Simulation summary

Formula & Symmetry & Case & Theory & Energy relative to the unstrained cell [meV/atom] & Mean in-plane stress, positive in tension [GPa] \\
\hline
Mg3CdO4 & Pm-3m & +2% biaxial strain in the (110) plane, other dimensions held & rev-vdW-DF2 & 8.790 & 6.580 \\